Computed values

Task: estimate the r2SCAN+rVV10//rev-vdW-DF2 result for the reaction cyclo[CH(SiI2)CHCHCHCH]* → cyclo[CH(SiI)CHCHCHCH]* + I* on Si-terminated TiSi(210) (axes b < c < a) (remark: the same calculation in rev-vdW-DF2 missed its lab check).
Answer: activation energy from the adsorbed reactant 0.02 eV

Task: estimate the optB88-vdW//r2SCAN+rVV10 result for the reaction O-[C4H12NSi]* + HfCp(NMe2)3 → O-Hf(C5H5)(NMe2)2* + [C4H12NSi]NMe2 (HfCp(NMe2)3 = (cyclopentadienyl)tris(dimethylamido)hafnium) at a full inhibitor layer of bis(dimethylamino)dimethylsilane (bound by SiMe2(NMe2)2 + H* → SiC4H12N* + C2H7N; 2.1 per nm²) on amorphous SiO2 with 4.1 OH per nm² (1.45 nm² cell) (remark: not checked against measurements; an unconfirmed saddle; one patch of a glass that a learned potential made; the slab has a lower form).
Answer: transition-state energy relative to the separated reactants 1.29 eV and transition-state energy relative to the adsorbed state 2.41 eV

Q: What does r2SCAN+rVV10 give for polar o-Hf0.5Zr0.5O2 co-doped on the cation sublattice with Ca (6.25%) and W (6.25%) (stress-free, one quasi-random Hf14Zr14Ca2W2O64 cell)?
A: The Ca effective coordination number is 6.7, the d_mean(Ca), bond length is 2.295 Å, the Hf effective coordination number is 6.6, the d_mean(Hf), bond length is 2.128 Å, the Zr effective coordination number is 6.6 and the d_mean(Zr), bond length is 2.142 Å.

Task: estimate the rev-vdW-DF2 result for the reaction C2H5* → CH3CH* + H* on Al-terminated RuAl(100) (remark: not checked against measurements).
Answer: reaction energy at infinite separation of the adsorbed species 0.83 eV

Q: What does r2SCAN+rVV10 give for the reaction N-AlMe2* + NH3 → N-AlMe(NH2)* + CH4 (co-reactant's ligand exchange; following N-H* + AlMe3 → N-AlMe2* + CH4; the grafted Al is bonded to one N and one NH2 of the surface) on AlN(10-10), with one NH2 on each top Al and one H on each top N (0.93 nm² cell)?
A: The Bader charge of reacting Al (TS) is 2.48 e, the Bader charge of reacting C (TS) is -0.50 e, the Bader charge of reacting N (TS) is -1.43 e and the Bader charge of reacting H (TS) is 0.40 e.

Task: estimate the r2SCAN-D4//ωB97X-D3(BJ) result for the gas-phase dissociative ionization e⁻ + P(tBu)Cl2 → PCl2 + tBu⁺ + 2 e⁻ (remark: not checked against measurements).
Answer: thermodynamic threshold (T = 0 K) 9.17 eV

Q: What does ωB97M-V//ωB97X-D3(BJ) give for the gas-phase protolysis Al(CH3)3 + CH3CH(CH3)OH → Al(CH3CH(CH3)O)(CH3)2 + CH4 (remark: this method missed its lab check on activation energies)?
A: The 298 K activation enthalpy for the singlet channel measured from the separated-reactant asymptote is -24.5 kJ/mol.

Task: estimate the ωB97M-V//PBE0-D3(BJ) in PySCF result for the gas-phase reaction RhCp(C4H6) → RhCp + butadiene (C4H6: butadiene) (remark: not checked against measurements; unsure, as CCSD(T) disagrees).
Answer: bond dissociation enthalpy (BDE) at 298 K 301.3 kJ/mol

Task: estimate the transition-state theory on optB88-vdW//r2SCAN+rVV10 result for the reaction imidazole → N2C3H3* + H* (by N-H scission) on bare W(110) (1.13 nm² cell, gas at 10 Pa) (remark: r2SCAN+rVV10 missed its lab check on sticking probabilities; with estimated vibrations).
Answer: Arrhenius activation energy for reaction from the adsorbed state (250 °C) 1.04 eV, decadic logarithm of the rate coefficient in s⁻¹ for reaction out of the adsorbed state at 250 °C 3.8, base-10 logarithm of the reverse rate coefficient in s⁻¹ at 250 °C 0.7 and log10 of the reactive uptake coefficient at 250 °C 0.0

Task: estimate the r2SCAN+rVV10 result for the band of the Al-Cl stretch of Cl bonded to Al (one mode per cell) at the reacting site after the step AlCl3 → AlCl2* + Cl* on bare Ru(0001) (1.0 nm² cell) (remark: such values missed their lab check in r2SCAN+rVV10; the product may have lower forms).
Answer: harmonic vibrational frequency 551 cm-1

Q: What does r2SCAN ΔSCF on r2SCAN+rVV10 geometries give for a C atom (bonded to 3 F and C; one of 2 alike) of intact adsorbed hexafluoroacetylacetone (enol) on amorphous InGaZnO4 with 6.9 OH per nm² (coverage 0.86 per nm²) (remark: its lab check passed, but had no case like this; one small patch, and a learned potential made the glass; the surface is metastable, as it has a lower form; at best metastable, as a reacted form is lower; a bond of the surface opens)?
A: The C 1s binding energy (referenced to the vacuum level of the adsorbate-free surface, calibrated to one measured line) is 297.24 eV.

Task: estimate the rev-vdW-DF2//r2SCAN+rVV10 result for the reaction H(g) → H(surface) on H/β-Ga2O3(010) (reconstructed, no other adsorbates, H coverage 7.3 nm⁻²) (1.37 nm² cell) (remark: not checked against measurements; a rebuilt layer, which a real surface needn't reach).
Answer: cumulative average reaction energy up to this coverage, starting from zero -2.98 eV